Computed values

GaN, Ca$_\text{Ga}$-F$_\text{N}$ complex, charge +1, Cs symmetry, local vibrational mode: the only one, mainly a stretch of Ca-F, in a phonon gap / r2SCAN meta-GGA / fraction of the mode's kinetic energy localized on the defect's F atom 0.63 / kinetic energy fraction of the mode localized on a Ca neighbor at 2.21 Å from the defect F 0.30 / inclination to the c axis of the motion of the fluorine atom in the defect 74 deg